Calculated properties

DFT (PBEsol) predicts that NdNi4Cu in #65 (biaxial ε_∥ = +0.75%, (001) plane) (remark: doubtful: the run may have ended in a false, metastable or unconverged electronic or spin state) has a D(E) averaged from about 0.2 eV below to about 0.2 eV above E$_{F}$ of 2.142 states/eV per atom, a spin polarization near the Fermi level of 71.28 % and a ΔE vs. the undeformed cell of -4.966 meV atom⁻¹.

MACE-MPA-0 (machine-learned potential) gives Sc$_{8}$TeO$_{3}$ in I4mm a softest optical mode frequency at q = 0 (negative if unstable) of 50.36 1/cm.

HSE06+D3 gives InGa7Te3Se5 in P3m1 (+1.5% biaxial strain in the (0001) plane) a calculated electronic band gap of 0.89 eV.

rev-vdW-DF2 predicts that Ge$_{2}$Bi$_{2}$S$_{5}$ in P$\bar{3}$m1 has a strong-absorption edge at α = 10 × 10⁴ cm⁻¹ of 1.435 eV, a power reflection coefficient at 589 nm of 55.12 %, a refractive index n (λ = 589 nm) of 5.925, an extinction coefficient κ (λ = 589 nm) of 2.201, a refractive index n (λ = 193 nm) of 0.863 and an extinction coefficient κ (λ = 193 nm) of 1.531.

DFT (PBEsol) predicts that VAu intermetallic in P4/mmm has a cell volume per atom of 14.8 Å3/atom.

DFT (r2SCAN) predicts that Ca$_{2}$Ag$_{3}$Ga intermetallic in R$\bar{3}$m has an elastic stiffness constant C$_{33}$ of 92.13 GPa, an elastic stiffness constant C$_{44}$ of 17.94 GPa, a Poisson's ratio (Hill) of 0.324, a v$_{L}$ (polycrystal) of 3.905 km/s, a polycrystalline shear wave velocity of 1.993 km/s and a Debye temperature derived from elastic moduli of 239.4 K.

DFT (r2SCAN) predicts that InBi intermetallic in P$\bar{6}$m2 has a D(E) averaged from about 0.2 eV below to about 0.2 eV above E$_{F}$ of 0.516 states/eV per atom and an average Fermi velocity of 9.931 10⁵ m/s.

DFT (PBEsol) gives VRu$_{2}$HfN$_{4}$ (vanadium ruthenium hafnium nitride) in P3m1 (lattice parameters set to VRu$_{2}$MoN$_{4}$ values) a calculated electronic band gap of 0.00 eV.

G0W0+BSE gives Mg$_{2}$Ti$_{2}$Ir$_{2}$InAl in P$\bar{4}$m2 a median energy of optical transitions of 2.659 eV.

MACE-MPA-0 (machine-learned potential) predicts that YTi$_{2}$Ru$_{3}$ intermetallic in P4/mmm has an incompressibility of 164 GPa.

hybrid DFT (HSE06) predicts that TaW$_{4}$Cr$_{4}$ intermetallic in I4/mmm (+2% biaxial strain parallel to (001)) has a calculated electronic band gap of 0.00 eV.

WC predicts that K$_{2}$PdF$_{3}$Cl in Amm2 has a G$_{VRH}$ of 11.87 GPa, a Young's modulus (Voigt–Reuss–Hill average) of 30.16 GPa, a Poisson's ratio (Hill) of 0.270, a v$_{L}$ (polycrystal) of 3.360 km/s and a polycrystalline shear wave velocity of 1.886 km/s.